Simulation summary

1. amorphous SiO2 surface with 4.1 OH groups per nm², band of the Si-O stretch of OH bonded to Si (mixed with the motion of the slab's own bonds; 3 modes per cell) at the reacting site before the step O-H* + SiMe3Cl → O-SiMe3* + HCl, 1.5 nm² supercell: GGA-PBEsol (remark: one small patch, and a learned potential made the glass) bond length averaged over the stretching bonds 1.627 angstrom
2. clean Co(0001) surface, MoO2Cl2 adsorbed on a full inhibitor layer of aniline (bound by aniline → C6H6N* + ½ H2; 2.0 per nm²), less one molecule per cell,, at a gas pressure of 10 Pa, in a 1.47 nm² simulation cell: transition-state theory on optB88-vdW//r2SCAN+rVV10 (remark: not checked against measurements; with estimated vibrations) lg θeq for molecular adsorption at 400 °C, with no reactions considered 0.0